Simulation summary

r2SCAN+rVV10 gives Si_Se in orthorhombic GeSe a Si–Ge nearest-neighbour bond length for charge 0 of 2.46 Å, an off-center displacement of Si (charge state 0) of 0.75 Å, a Si–Ge nearest-neighbour bond length for charge -2 of 2.43 Å and an off-center displacement of Si (charge state -2) of 0.10 Å.
hybrid DFT (HSE06) predicts that Si_i in α-GeTe (R3m) has a Si–Ge nearest-neighbour bond length for charge +2 of 2.48 Å, a Si–Te nearest-neighbour bond length for charge -1 of 2.44 Å and a Si–Te nearest-neighbour bond length for charge -2 of 2.44 Å.